Simulation summary

According to DFT-PBEsol, a bcc Mo bicrystal with Cu at its Σ3 (110) twist boundary (1 solute atom per 0.84 nm²) (remark: the same calculation in r2SCAN missed its lab check) has a ΔE_seg for the most stable segregation site, bulk Mo substitutional reference (negative = attractive) of -0.25 eV.
According to DFT-r2SCAN, Ru on the Al site (RuAl) in w-aluminum nitride (ground-state configuration in each charge state) (remark: not checked against measurements) has a (+/0) defect level above the top of the valence band of 2.32 eV, a d(ET − EV)/dp, +1/0 level of 5 meV/GPa and a d[EC − ε(+1/0)]/dP of 37 meV/GPa.
According to optB88-vdW//r²SCAN+rVV10, the reaction [C4H10O3P]H* + HfCl4 → [C4H10O3P]HfCl3* + HCl at a full inhibitor layer of butylphosphonic acid (bound by BuPO3H2 + OH* → PC4H10O3* + H2O; 3.3 per nm²) on amorphous HfO2 with 6.7 OH per nm² (1.19 nm² cell) (remark: not checked against measurements; one patch of a glass that a learned potential made) has a final-state energy with products adsorbed, relative to reactants at infinite separation of -0.77 eV.
According to LDA on r²SCAN+rVV10 geometries, the (10-10)-oriented 180° domain wall in Al0.926Zn0.037Ti0.037N with the wurtzite structure (IDB* zigzag inversion boundary, a single random decoration of 216 lattice sites) (remark: not checked against measurements) has a domain wall energy density of 243 mJ/m² and a mean domain-wall motion barrier (rigid planar wall, one step) of 473 mJ/m².
At the DFT-PBEsol level, Pt_n (n = 3) on O-precovered Ru(0001) (¼ ML O in hcp hollows, 2×2 periodicity) (putative global minimum, unreacted with the surface) (remark: the same calculation in r2SCAN+rVV10 missed its lab check; the program warned about an electronic state) shows an Eb/n relative to isolated gas-phase atoms (positive = bound) of 5.50 eV.
According to r²SCAN+rVV10//rev-vdW-DF2, the surface reaction NH3_ads → NH2_ads + H_ads on Rh(111) with 6.0 × 10¹⁴ cm⁻² of preadsorbed NH (in-plane cell area 1.01 nm²) (remark: not checked against measurements; the slab's lower magnetic state isn't used) has a ΔE_rxn (species adsorbed separately) of 0.18 eV.
At the ωB97X-D3(BJ) level, Ni(CO)3 + SiH2Cl2 → NiH(SiHCl2)(CO)3 (gas phase, oxidative addition) shows a q(Ni) (Hirshfeld, reactant 1) of -0.04 e, a r(Si-H) for the reacting bond of reactant 2 of 1.47 angstrom, a second-reactant Mayer bond order for the Si–H bond that undergoes reaction of 0.94 and a silicon partial charge in reactant 2 (Hirshfeld scheme) of 0.35 e.
According to r²SCAN+rVV10, the reaction Cl* + H* → HCl(g) (recombinative desorption) at neighbouring atoms of two dimers in one row (Si-Cl and Si-H) on otherwise clean Si(001)-2×1 under +1.5% in-plane strain (A = 2.44 nm² per surface cell) (remark: this method missed its lab check on barriers; no saddle was found) has an activation energy of 2.87 eV.
At the DFT-r2SCAN level, an O atom (bonded to 1 In and 2 Zn; 2.58 Å from the defect) at interstitial H (charge -1; as H on metal; nearest metals Ga at 1.6 Å, Zn at 2.0 Å, Zn at 2.4 Å, Ga at 3.1 Å and Zn at 3.1 Å) in InGaZnO4 quenched into the amorphous state at 3 K ps⁻¹ (remark: not checked against measurements; a learned potential made the glass; usually not the lowest form at this charge; without the cell's charged background, about 0.2 eV higher per unit of positive charge; with the core hole its sign may differ) shows an initial-state chemical shift of the O 1s binding energy from its mean in the defect-free film of -0.89 eV and a ΔEB(O 1s, initial state) with respect to the same site in the defect-free cell of 0.04 eV.
According to r²SCAN-D4//ωB97X-D3(BJ), the electron-induced ion-pair dissociation of gaseous Fe(CO)3(PH3) into CO⁺ and Fe(CO)2(PH3)⁻ (remark: not checked against measurements; the double hybrid and the other functionals disagree; a ground state's spin is unsure) has a thermochemical onset at 0 K of 14.37 eV.
According to DFT-HSE06, interstitial H neighboring a B vacancy (H_i–V_B) in cubic boron arsenide (ground-state configuration in each charge state) (remark: not checked against measurements) has a change in defect formation energy at -1.5% volumetric strain under hydrostatic deformation, charge state -2, Fermi level at the VBM of 29 meV, a change in defect formation energy at +1.5% volumetric strain under hydrostatic deformation, charge state -2, Fermi level at the VBM of -37 meV, a formation energy shift for q = -2 at EF = EV under +2% in-plane biaxial strain on (001), energetically preferred orientation of -492 meV and a formation energy at +1% strain under [110] uniaxial stress relative to the unstrained crystal, charge state -2, energetically most favourable orientation, Fermi level at the valence band maximum of -124 meV.
According to r²SCAN+rVV10, a free-standing (100) film of 8 cation layers cut from body-centred tetragonal (P42/mnm) ZnO (pristine surface, indexed using lattice parameters 5.5, 5.5 and 3.3 Å) (remark: not checked against measurements) has a layer-resolved ECoN averaged over both slab faces, cation layer 1 from the surface of 3.4, a layer-resolved ECoN averaged over both slab faces, cation layer 2 from the surface of 3.9, a layer-resolved ECoN averaged over both slab faces, cation layer 3 from the surface of 4.0 and a layer-resolved ECoN averaged over both slab faces, cation layer 4 from the surface of 4.0.
According to DFT-r2SCAN, interstitial N (N_i) in purple plague (AuAl2) (Fm-3m, no. 225) (in equilibrium with NH3 and H2 at 1 bar each, compound phases excluded) (remark: not checked against measurements) has a base-10 logarithm of the solid solubility of nitrogen at 100 °C in atoms per matrix atom of -25.4, a base-10 logarithm of the solid solubility of nitrogen at 400 °C in atoms per matrix atom of -13.1 and a base-10 logarithm of the solid solubility of nitrogen at 800 °C in atoms per matrix atom of -7.1.
At the DFT-PBEsol level, monoclinic (P21/c) Hf0.5Zr0.5O2 with Er on 6.25% of the cation sites and compensating vacancies on 1.56% of the O sites (clamped to the polar phase's (001) plane at -2% biaxial strain, in its own lowest orientation, one quasi-random Hf15Zr15Er2O63 cell) (remark: not checked against measurements) shows a min(apc, bpc, cpc) of 4.948 angstrom, a pseudocubic lattice parameter bpc, with apc ≤ bpc ≤ cpc of 5.147 angstrom and a maximum pseudocubic lattice parameter of 5.386 angstrom.
At the transition-state theory on HSE06-D3(BJ)//r²SCAN+rVV10 level, HfCl4 adsorbed on a full inhibitor layer of dichlorodimethylsilane (bound by SiMe2Cl2 + H* → SiC2H6Cl* + HCl; 2.8 per nm²) on OH-terminated amorphous SiO2 (4.1 OH nm⁻²) (A = 1.45 nm² per cell) (remark: not checked against measurements; one patch of a glass that a learned potential made; the slab has a lower form; with estimated vibrations) shows a decadic logarithm of the molecular desorption rate constant in s⁻¹ at 150 °C of 10.2, a decadic logarithm of the molecular desorption rate constant in s⁻¹ at 250 °C of 11.6 and a decadic logarithm of the molecular desorption rate constant in s⁻¹ at 350 °C of 12.6.
According to HSE06 (partly with r²SCAN force constants) + T-matrix and Boltzmann transport, Ge on the C site (GeC) in zinc blende silicon carbide (defect charge +2, spin moment 2 μB, concentration 1·10²⁰ cm⁻³, neglecting scattering by free electrons and holes) (remark: the same calculation in r2SCAN missed its lab check on dopants that give free carriers; the defect's scattering is probably a little low; leaves out scattering by the defect's spin or reorientation; rough, as its electronic state depends on the k-points) has a mean phonon-defect scattering rate τ⁻¹ at a frequency of 2 THz of 0.83 ns⁻¹, a mean phonon-defect scattering rate τ⁻¹ at a frequency of 3 THz of 7.7 ns⁻¹, a mean phonon-defect scattering rate τ⁻¹ at a frequency of 4 THz of 160 ns⁻¹, a mean phonon-defect scattering rate τ⁻¹ at a frequency of 6 THz of 150 ns⁻¹, a mean phonon-defect scattering rate τ⁻¹ at a frequency of 8 THz of 180 ns⁻¹ and a mean phonon-defect scattering rate τ⁻¹ at a frequency of 12 THz of 140 ns⁻¹.